With rev-vdW-DF2, we obtain for CH3CH(CH2)CH3* → CH3C(CH2)CH3* + H* on the Al-terminated RuAl(100) surface (remark: this method missed its lab check) a transition-state energy relative to the adsorbed reactant of 0.93 eV.
Calculations on an isolated pair of neutral N and As atoms (lowest electronic state found, head-on collision, by centre-of-mass energy) with scalar-relativistic MP2 (remark: not checked against measurements) yield a distance of closest approach at 1 eV of 1.270 Å, a distance of closest approach at 3 eV of 1.234 Å, a distance of closest approach at 10 eV of 1.146 Å, a distance of closest approach at 30 eV of 1.008 Å, a distance of closest approach at 100 eV of 0.798 Å and a distance of closest approach at 300 eV of 0.580 Å.
Calculations on an In atom (bonded to 5 O at 2.09 to 2.23 Å) in amorphous mixed oxide of indium, gallium and zinc in the atomic proportions 2:3:1 (melt-quench model no. 1, without defects) with HSE06 on r2SCAN geometries (remark: such values missed their lab check, which had only other elements; a learned potential made the glass) yield a ¹¹⁵In quadrupole coupling C_Q (eQV_zz/h) of -199 MHz.
Calculations on cubic titanium nitride (#225) (uniaxial tension along [100] superimposed on a constant hydrostatic tensile stress of 2 GPa, other stress components relaxed, stress and strain relative to the hydrostatic state) with r2SCAN yield a minimum acoustic wave modulus ρv_min² (7.5% strain in tension) of 122.7 GPa.
With ωB97X-D3(BJ), we obtain for gaseous TeBr(NH2)⁺ (doublet, cation of: amidobromotellurium) a Hirshfeld charge q(Te) of 0.72 e, a Hirshfeld charge q(Br) of 0.12 e, a sum of Hirshfeld atomic charges in the amido ligand of 0.16 e, a Hirshfeld Nα − Nβ for the Te atom of 0.64, a Hirshfeld Nα − Nβ for the Br atom of 0.09 and an amido ligand spin population (Hirshfeld) of 0.28.
Calculations on a neutral Cr atom interacting with a neutral La atom in vacuum (energetically lowest electronic state obtained) with scalar-relativistic r2SCAN yield an energy of the highest occupied orbital at an internuclear distance of 2.2 Å of -3.52 eV.
With r2SCAN+rVV10, we obtain for NH3 adsorbed on fluorinated α-Al2O3(0001) with 5.1 terminal F and 5.1 bridging F per nm² (adsorbed without dissociation, 0.73/nm²) (remark: a bond of the surface opens) a length of the shortest adsorbate-to-surface N-Al bond of 1.99 Å, a shortest H···F hydrogen-bond distance (adsorbate N-H donor) of 1.85 Å and a maximum change in N–H bond length upon adsorption of 0.009 Å.
Calculations on an O atom (bonded to 3 In and 1 Zn; 3.91 Å from the defect) at interstitial H (charge -1; as H on metal; nearest metals In at 1.9 Å, In at 2.0 Å, In at 2.2 Å, In at 3.2 Å and Zn at 3.3 Å) in amorphous In-Zn-O with In:Zn = 5:1 with r2SCAN (remark: such values missed their lab check; a learned potential made the glass; usually not the lowest form at this charge) yield a ¹⁷O NMR quadrupolar coupling parameter C_Q of 5.36 MHz and a ηQ of 0.15.
With PBEsol on HSE06+D3(BJ) geometries, we obtain for an O dangling bond (backed by two Hf) (charge +1; 1.8 Å into the amorphous HfO2 from the interface; nearest its centre are O at 0.0 Å, O at 1.5 Å and Hf at 2.2 Å) in a stack of amorphous HfO2/monolayer MoS2 stack (remark: atoms' shifts narrowly missed their lab check; one small model of the interface) an initial-state O 1s binding energy shift due to the defect, for a single atom 3.8 Å from the defect centre of 0.29 eV and an initial-state S 2p binding energy shift due to the defect, for a single atom 3.9 Å from the defect centre of 0.04 eV.
With r2SCAN on HSE06 geometries, we obtain for substitutional N on the O site in cubic yttrium oxide (charge +3, spin 1, about C1 symmetry, nucleus: O with 1 N at 1.26 Å and 3 Y at 2.38 to 2.65 Å, 1.26 Å from the atom with the most spin) (remark: this charge is never the stable one; in a test radical the isotropic part was over 25% off the all-electron value) an isotropic ¹⁷O HFCC of -36.0 MHz and an A_dip(¹⁷O) (A∥ = A_iso + 2A_dip) of 23.7 MHz.
Calculations on Al-terminated θ-CuAl2(001) with one Cu atom 3.5 Å below the surface replaced by P with rev-vdW-DF2 yield a vertical offset of P above the highest atoms of the clean substrate of -3.44 Å, an off-site displacement of P of 0.02 Å, a r(P–nearest Cu) of 2.38 Å, a r(P–nearest Al) of 2.66 Å, an atoms-in-molecules (AIM) charge of phosphorus of -1.88 e and a maximum relaxation distance of any host atom of 0.15 Å.
Calculations on an O atom (of a hydroxyl; neighbours Ga at 2.00 Å (which has 4 O), In at 2.05 Å (6 O); H at 0.979 Å; 0.98 Å from the defect) at interstitial H (charge -1; as a hydroxyl; nearest metals Ga at 2.5 Å, In at 2.6 Å, Ga at 2.7 Å, Ga at 3.0 Å and Ga at 3.1 Å) in amorphous In-Ga-O with In:Ga = 1:5 with r2SCAN (remark: not checked against measurements; a learned potential made the glass; metals trap two of the electrons, and in HSE06 such forms are almost never as stable as charge +1; without the cell's charged background, about 0.2 eV higher per unit of positive charge; with the core hole its sign may differ) yield an initial-state chemical shift of the O 1s binding energy from its mean in the defect-free film of -0.21 eV and an O 1s binding energy shift without final-state effects, relative to the same atom in the absence of the defect of -0.81 eV.
With r2SCAN, we obtain for a Zn atom (bonded to 4 O; 3.98 Å from the defect) at interstitial H (charge -1; as H on metal; nearest metals In at 1.8 Å, Zn at 1.9 Å, Zn at 2.1 Å, Zn at 2.3 Å and In at 3.2 Å) in InGaZnO4 quenched into the amorphous state at 3 K ps⁻¹ (remark: such values missed their lab check; a learned potential made the glass; usually not the lowest form at this charge; includes a lasting rearrangement of the glass) a C_Q(⁶⁷Zn) of 13.8 MHz and a ηQ of 0.84.
Calculations on H2 adsorbed on a full inhibitor layer of hexamethyldisilazane (bound by SiMe3(NHSiMe3) + H* → SiC3H9* + SiC3H11N; 2.8 per nm²) on amorphous SiO2 with 4.1 OH per nm² (1.45 nm² cell) with rev-vdW-DF2//r2SCAN+rVV10 (remark: r2SCAN+rVV10 missed its lab check on layers' densities and losses; one patch of a glass that a learned potential made; the slab has a lower form) yield a molecular E_ads, negative for exothermic adsorption of -0.03 eV.
With transition-state theory on optB88-vdW//r2SCAN+rVV10 (no better than guessing on published processes), we obtain for the initial uptake of bis(acetylacetonato)dioxomolybdenum with no inhibitor on bare molybdenum(110) versus amorphous Ta2O5, OH coverage 4.7 nm⁻² (10 Pa precursor partial pressure) (remark: r2SCAN+rVV10 missed its lab check on sticking probabilities; first steps on ideal surfaces, not a film's selectivity; one patch of a glass that a learned potential made; the slab has a lower form; this approach missed its lab check on selectivity; uptake on Mo(110) may be too high; uptake on Ta2O5 may be too high) a log10[uptake rate on Mo(110) / uptake rate on Ta2O5] at 150 °C of 0.0, a log10[uptake rate on Mo(110) / uptake rate on Ta2O5] at 250 °C of 0.0 and a log10[uptake rate on Mo(110) / uptake rate on Ta2O5] at 350 °C of 0.0.
With HSE06 on r2SCAN+rVV10 geometries, we obtain for wz-AlN with Hf and compensating vacancies on 6.25% and 2.08% of the cation lattice sites, respectively ((0001) film, biaxial strain ε = +2%, one quasi-random cation arrangement in an Al44Hf3N48 cell) (remark: this method missed its lab check) a calculated band gap (counting any defect levels) of 3.81 eV.
With RPBE//r2SCAN+rVV10, we obtain for the removal of one surface atom as WCl4(g) on Cl-covered W(110) at a coverage of 14.2 Cl atoms/nm², starting from the clean surface (periodic surface cell, 0.85 nm² in area) (remark: not checked against measurements; a rebuilt layer, which a real surface needn't reach; an upper bound) a removal energy at the easiest site found, with any ligands taken from the surface of -0.18 eV.
With PBE0-D3(BJ)//ωB97X-D3(BJ), we obtain for the gas-phase dissociative ionization e⁻ + GaMe2Cl → GaMeCl⁺ + CH3 + 2 e⁻ (remark: not checked against measurements) a thermochemical onset at 0 K of 10.09 eV.
Calculations on polar orthorhombic (Pca21) HfO2 with Al on 6.25% of the cation sites and compensating vacancies on 1.56% of the O sites ((001) film at +1% biaxial strain, one quasi-random Hf30Al2O63 cell, uniform polarization reversal with oxygen crossing the cation planes, through Pbcm) with r2SCAN+rVV10 yield a transition-state cell volume normalised by the number of cation sites of 32.48 Å³ and a calculated band gap (at the transition state) of 4.00 eV.
Calculations on the gas-phase dissociative electron attachment e⁻ + CrO2HEt → CrO2H + C2H5⁻ with ωB97M-V//ωB97X-D3(BJ) (remark: not checked against measurements; unsure, as CCSD(T) disagrees; the double hybrid and the other functionals disagree) yield a thermochemical onset at 0 K of 2.44 eV.
Calculations on substitutional O on the C site in 4H-silicon carbide (4H polytype, charge +1, spin 1/2, on the hexagonal site of C, about Cs symmetry, nucleus: Si with 4 C at 1.88 to 1.89 Å, 3.09 Å from the atom with the most spin, mean of 2 alike) with r2SCAN on HSE06 geometries (remark: the isotropic part lacks core polarization) yield an isotropic hyperfine interaction with the ²⁹Si nucleus of -33.0 MHz and an anisotropic HF interaction constant b for ²⁹Si (defined by A∥ = a + 2b) of -1.25 MHz.
With harmonic transition-state theory on RPBE//rev-vdW-DF2, we obtain for Ta(NH3)Br* isomerization to Ta(HBr)(NH2)* on ε-TaN(10-11) (N termination) a 200 °C forward rate constant, log10(k/s⁻¹) of -6.1, a 300 °C forward rate constant, log10(k/s⁻¹) of -2.7, a 400 °C forward rate constant, log10(k/s⁻¹) of -0.2 and a log10 kr (s⁻¹) for the reverse reaction at 300 °C of 10.6.
Calculations on wurtzite GaN with Mg on 8.33% of the cation sites and Zr on 8.33% of the cation sites ((0001) film at +2% biaxial strain, one quasi-random Ga40Mg4Zr4N48 cell, single domain) with LDA (remark: not checked against measurements) yield an e33 piezoelectric coefficient of 1.65 C m⁻², an e31 piezoelectric coefficient of -0.36 C m⁻², an e15 piezoelectric coefficient of -0.22 C m⁻² and an e31,f of -0.94 C m⁻².
Calculations on substitutional Na on the Al site in monoclinic ordered Sc0.125Al0.875N (#8) (ordered alloy, Wyckoff position 2a, coordinated by 4 N at an average distance of 1.91 Å) with HSE06 (remark: a lower state may be missing; a charge may not be stable; the host's gap may be too narrow) yield a (1−/2−) defect level above the top of the valence band of 1.74 eV and a (1−/2−) defect level below the bottom of the conduction band of 3.64 eV.